Lu2IrNi3 (space group R-3m), on the lattice of Sc2IrNi3 by r2SCAN (remark: without LO-TO splitting) -> highest Γ-point phonon frequency 331 cm⁻¹
K₂YBiS₄ (space group P2/m), +2.25% uniaxial deformation along [100], cell otherwise fixed by r2SCAN (remark: without LO-TO splitting) -> highest Γ-point phonon frequency 263 cm⁻¹
Nb2Ga (space group I4/mmm) by HSE06 (remark: without LO-TO splitting) -> highest Γ-point phonon frequency 212 cm⁻¹
ordered Ga₀.₈₇₅Al₀.₁₂₅As₀.₈₇₅Sb₀.₁₂₅ (space group R3m) by PBEsol (remark: without LO-TO splitting) -> highest Γ-point phonon frequency 366 cm⁻¹
TiNbCu₂ (space group P4/mmm) by PET-OMAD-S (machine-learned potential) (remark: without LO-TO splitting) -> highest Γ-point phonon frequency 254 cm⁻¹
anti-CdI2-type dititanium oxide, +2% uniaxial deformation along [11̄00], cell otherwise fixed by GFN1-xTB (tight binding) (remark: without LO-TO splitting) -> highest Γ-point phonon frequency 338 cm⁻¹
Cd₂SnPbPSb₃ (space group P1) by PBEsol (remark: without LO-TO splitting) -> highest Γ-point phonon frequency 296 cm⁻¹
CuIn3P2Se2 (space group P-4m2) by r2SCAN (remark: without LO-TO splitting) -> highest Γ-point phonon frequency 329 cm⁻¹
ordered In₀.₂Ga₀.₄Al₀.₄P (space group I4̄m2), keeping the InGa₂Al₂As₅ lattice by PET-MAD-S 1.6 (machine-learned potential) (remark: without LO-TO splitting) -> highest Γ-point phonon frequency 412 cm⁻¹
ordered Mg₀.₂₅Hg₀.₇₅S₀.₂₅Se₀.₅Te₀.₂₅ (space group Cm), +1.2% (100) biaxial strain by PBEsol (remark: without LO-TO splitting) -> highest Γ-point phonon frequency 314 cm⁻¹
Au₂Cu (space group P4/nmm) by PET-MAD-S 1.6 (machine-learned potential) (remark: without LO-TO splitting) -> highest Γ-point phonon frequency 204 cm⁻¹
NbIrGa (space group P6̄2m) by PET-OMat-S (machine-learned potential) (remark: without LO-TO splitting) -> highest Γ-point phonon frequency 246 cm⁻¹